First-principles data

DFT-PBE gives ordered Ge<sub>0.5</sub>Si<sub>2.5</sub>C in Pmm2 (-0.5% equibiaxial strain in (001)) a density of states within about 0.2 eV of the Fermi level of 0.104 states/eV per atom, an energy relative to the unstrained cell of 0.650 meV/atom and a mean in-plane stress, positive in tension of -0.993 GPa.
r2SCAN+D3(BJ) predicts that ZrMoS4 in Cm has a density of states within about 0.2 eV of the Fermi level of 0.536 states/eV per atom.
DFT-PBEsol gives Mn<sub>2</sub>AlAs<sub>3</sub> in P-6m2 (pressure: 9 GPa) a density of states within about 0.2 eV of the Fermi level of 0.669 states/eV per atom and a largest spin moment on one atom of 0.000 μB.
DFT (LDA) gives AuInO<sub>2</sub> in P6<sub>3</sub>/mmc (remark: doubtful) a density of states within about 0.2 eV of the Fermi level of 0.063 states/eV per atom.
LAK predicts that Ni<sub>4</sub>MgGe in P-6m2 has a density of states within about 0.2 eV of the Fermi level of 0.623 states/eV per atom.
rSCAN gives W<sub>5</sub>Mo in Cmmm a density of states within about 0.2 eV of the Fermi level of 0.443 states/eV per atom.
DFT-PBEsol predicts that TaCo2Cu in P3m1 has a density of states within about 0.2 eV of the Fermi level of 0.993 states/eV per atom, a mean Fermi velocity of 2.768 10⁵ m/s, a spin polarisation near the Fermi level of -47.65 % and a largest spin moment on one atom of 1.640 μB.
DFT-PBE predicts that TlAlBi<sub>2</sub> in P4/mmm (remark: doubtful: the k-mesh, or the interpolation on it, may be too coarse) has a density of states within about 0.2 eV of the Fermi level of 0.444 states/eV per atom and a mean Fermi velocity of 6.560 10⁵ m/s.
PW91 predicts that CoFe<sub>2</sub> in Cmmm (with the lattice vectors of CoAl<sub>2</sub>) has a density of states within about 0.2 eV of the Fermi level of 0.427 states/eV per atom, a spin polarisation near the Fermi level of -28.79 % and a largest spin moment on one atom of 2.809 μB.
PBE+D3(BJ) gives ordered HfSe<sub>1.5</sub>Te<sub>0.5</sub> in P3m1 a density of states within about 0.2 eV of the Fermi level of 0.312 states/eV per atom.
rSCAN predicts that MnP-type nickel monosilicide in Pnma (ε<sub>biax</sub> = -3% in the (001) plane, all other strains zero) has a density of states within about 0.2 eV of the Fermi level of 0.268 states/eV per atom.
DFT-PBE gives HfCl<sub>3</sub> (hafnium(III) chloride) in P6<sub>3</sub>/mcm (remark: doubtful) a density of states within about 0.2 eV of the Fermi level of 0.370 states/eV per atom.
DFT (LDA) gives WTaS3Te in P3m1 (on the lattice of WReS3Te) a density of states within about 0.2 eV of the Fermi level of 0.428 states/eV per atom.
DFT-PBEsol predicts that NiCuAl<sub>2</sub> in P4/mmm has a density of states within about 0.2 eV of the Fermi level of 0.226 states/eV per atom, a mean Fermi velocity of 9.408 10⁵ m/s, a shear modulus (Hill average) of 68.19 GPa, a Young's modulus (Hill average) of 178.2 GPa, an elastic constant C11 of 280.4 GPa and an elastic constant C12 of 46.15 GPa.
DFT (LDA) gives CoAgTe<sub>4</sub> in P2/m (+0.75% equibiaxial strain in (001)) a density of states within about 0.2 eV of the Fermi level of 0.571 states/eV per atom.
MS2 predicts that Nb<sub>5</sub>CN<sub>4</sub> in P-6m2 has a density of states within about 0.2 eV of the Fermi level of 0.287 states/eV per atom.